Computed values

compound, space group, system, functional, remark, result
InGa4AlN6, "P3, No. 143", -, MVS, -, hole effective mass (harmonic mean over directions) 0.500 m_e; median energy of optical transitions 8.297 eV
RbMgAuTe2, I-4m2, -, PBEsol+D3(BJ), doubtful, hole effective mass (harmonic mean over directions) 0.824 m_e
ScSiSe3, "R-3, No. 148", -, rev-vdW-DF2, doubtful, hole effective mass (harmonic mean over directions) 2.448 m_e
germane (GeH4), "I-43m, No. 217", at 1 GPa, HSE06+D3, doubtful, hole effective mass (harmonic mean over directions) 0.954 m_e
corundum-type indium oxide, -, +2.25% shear strain between [1-100] and [11-20], HSE06, doubtful, hole effective mass (harmonic mean over directions) 1.485 m_e
CAsF5N2OS2, "P21/c, No. 14", -, N12, doubtful, hole effective mass (harmonic mean over directions) 9.300 m_e
bismuth arsenate (BiAsO4), "I41/amd, No. 141", -, mBJ, doubtful, hole effective mass (harmonic mean over directions) 0.906 m_e
CaLi4As2, "R-3m, No. 166", -, r²SCAN, -, hole effective mass (harmonic mean over directions) 0.369 m_e
lithium uranate (Li2UO4), "Cmmm, No. 65", -, r2SCAN+D3(BJ), -, hole effective mass (harmonic mean over directions) 2.583 m_e
CdZrSi2O7, "C2, No. 5", -4.5% uniaxial strain along [100], BEEF-vdW, doubtful, hole effective mass (harmonic mean over directions) 2.013 m_e
BaPbSc4O8, F-43m, -, r²SCAN, -, hole effective mass (harmonic mean over directions) 1.796 m_e
C8H6N2O2Se4, "P-1, No. 2", at 1.5 GPa, BEEF-vdW, -, hole effective mass (harmonic mean over directions) 0.318 m_e
mercury tetraborate (HgB4O7), "Cmcm, No. 63", -, GGA-PBEsol, -, hole effective mass (harmonic mean over directions) 1.678 m_e; arithmetic mean of the Voigt and Reuss shear moduli 102.5 GPa; Young's modulus E in the Hill approximation 264.7 GPa; Hill-averaged Poisson ratio 0.291; longitudinal sound velocity vl (polycrystalline) 7.687 km/s
Sr3Sc2O5Te, "P4/mmm, No. 123", -, SCAN, -, hole effective mass (harmonic mean over directions) 0.651 m_e
C16H11BrO, "P1, No. 1", -, r2SCAN+D3(BJ), -, hole effective mass (harmonic mean over directions) 2.590 m_e
Sc3In2Ga2N7, R3m, -, r²SCAN, -, hole effective mass (harmonic mean over directions) 0.567 m_e